Simulation summary

Crystal  Symmetry  Case  Method  Remark  Result
Mg3SiGe  Pmc2_1, no. 26  -  PBEsol  -  energy of formation -0.13 eV/atom
TaNbMo2As8  Pm, no. 6  -  MACE-MPA-0 (machine-learned potential)  -  transverse speed of sound in a polycrystal 3.188 km/s; elastic Debye temperature 405.7 K
calcium hafnate  Imma, no. 74  neutral calcium vacancy defect (Vac_Ca), periodic cell with 30 atoms  vdW-DF  -  net spin moment of the cell 2 μB; largest spin moment on one atom 0.620 μB
HfAgGe2  P4/nmm, no. 129  (101) surface plane, 10.7 Å thick  v2-sregTM  -  density of states within about 0.2 eV of the Fermi level 0.597 states/eV per atom
Ba2Pt6BGe  R-3m, no. 166  chlorine on the boron site (Cl_B), 1 of 4 replaced  MS-B86bl  doubtful: it includes the strain energy of another functional's geometry  substitution energy 3.22 eV
actinium oxychloride  P4/nmm, no. 129  neutral actinium vacancy defect (Vac_Ac), periodic cell with 24 atoms  PBEsol+SOC  -  net spin moment of the cell 2.978 μB; largest spin moment on one atom 0.462 μB; largest orbital moment on one atom, in size 0.018 μB
FeCu4Se4  I-42m, no. 121  -  PBEsol+DMFT  doubtful: differences from other cells or methods may come from unequal k-meshes, smearings or other settings  largest lasting moment of a d shell in the paramagnet 2.812 μB; largest instantaneous moment of a d shell 2.974 μB
kesterite-type Cu2ZnGeTe4  -  cadmium on the zinc site (Cd_Zn), 1 of 4 replaced  PET-OMAD-S (machine-learned potential)  -  substitution energy 0.20 eV
ZrCo2P2  Fmmm, no. 69  -  r2SCAN  -  net moment 0.27 μB/atom
In4P2AsSb  P3m1  (11-20) surface, 4.3 Å film  PBEsol  -  surface energy 0.41 J/m2
Sc2Co3CuAu3  Cm, no. 8  -  r2SCAN  -  density of states within about 0.4 eV of the Fermi level 0.547 states/eV per atom; spin polarisation near the Fermi level -27.30 %; largest spin moment on one atom 1.722 μB
Co4Cu3  R-3m  -  PET-OMat-S (machine-learned potential)  -  elastic constant C44 59.04 GPa; Poisson's ratio (Hill average) 0.313; longitudinal speed of sound in a polycrystal 5.441 km/s; transverse speed of sound in a polycrystal 2.838 km/s; elastic Debye temperature 421.9 K
Zr2Ta2WC5  C2/m, no. 12  -  PBEsol  -  energy of formation -0.64 eV/atom
CaY3Bi4  P2/c, no. 13  (010) surface plane, 8.8 Å thick  optB88-vdW  -  density of states within about 0.2 eV of the Fermi level 0.435 states/eV per atom
La2Cr2C3  C2/m, no. 12  iron on the chromium site (Fe_Cr), 1 of 8 replaced  vdW-DF-cx  -  density of states within about 0.4 eV of the Fermi level 0.714 states/eV per atom
B2NP  R3m, no. 160  neutral boron vacancy defect (Vac_B) (site 4 of 4), vs. pure elements, 32 atoms/cell  PET-OMat-S (machine-learned potential)  -  defect formation energy 2.82 eV
MgTi5  P-6m2, no. 187  (11-20) surface plane, 4.4 Å thick  r2SCAN  -  work function 3.30 eV
ZrAu2Ga  Fm-3m, no. 225  (110) surface plane, 9.3 Å thick  r²SCAN+rVV10+SOC  -  work function 4.78 eV
Ti2PtS4Se2  Cm, no. 8  -  rev-vdW-DF2  -  energy of formation -1.02 eV/atom
NbAu2Ag  P4/mmm  -  LDA  -  density of states within about 0.2 eV of the Fermi level 0.595 states/eV per atom; mean Fermi velocity 5.725 10⁵ m/s
Ta3WS6Se2  Imm2, no. 44  -  HSE06+D3(BJ)  -  density of states within about 0.4 eV of the Fermi level 0.394 states/eV per atom
UWB4  Cmmm, no. 65  zirconium on the uranium site (Zr_U), 1 of 4 replaced  PBEsol  -  substitution energy -0.66 eV
FeCo5  P-62m, no. 189  manganese on the iron site (Mn_Fe), 1 of 6 replaced  BEEF-vdW  doubtful: it includes the strain energy of another functional's geometry  substitution energy 0.36 eV
MoCoGa  F-43m, no. 216  (110) surface plane, 9.8 Å thick  PBEsol  -  work function 4.53 eV